Simulation summary

YbSi<sub>2</sub> (P6/mmm, #191) by r2SCAN → avg. Bader charge (Yb) 1.35 e, avg. Bader charge (Si) -0.68 e
C<sub>14</sub>H<sub>17</sub>N<sub>3</sub>O<sub>4</sub> (P-1, #2) by r²SCAN+rVV10 → avg. Bader charge (C) 0.29 e, avg. Bader charge (H) 0.23 e, avg. Bader charge (O) -1.23 e, avg. Bader charge (N) -1.00 e
FePtBr<sub>6</sub> (C2/c, #15) by r²SCAN+U+rVV10 → avg. Bader charge (Fe) 1.23 e, avg. Bader charge (Pt) 0.66 e, avg. Bader charge (Br) -0.32 e
ZrNa$_{2}$GeSe$_{4}$ (P2/m, No. 10) by r2SCAN → avg. Bader charge (Na) 0.86 e, avg. Bader charge (Zr) 2.04 e, avg. Bader charge (Ge) 0.81 e, avg. Bader charge (Se) -1.14 e